crystal & space group & case & method & net magnetization [Bohr magnetons per atom] \\
\hline
hexagonal manganese monosulfide & P6$_{3}$/mmc, #194 & +2.25% shear deformation between [1$\bar{1}$00] and [0001] & DFT-PBE & 0.00 \\
orthorhombic ZnVCrO$_{4}$ & Imma, #74 & - & DFT-PBEsol & 0.14 \\
Co3Ru2PtSi3 & Amm2 & - & WC & 0.45 \\
monoclinic Gd$_{4}$S$_{3}$Br$_{6}$ & C2/c, #15 & - & PBE+U & 0.00 \\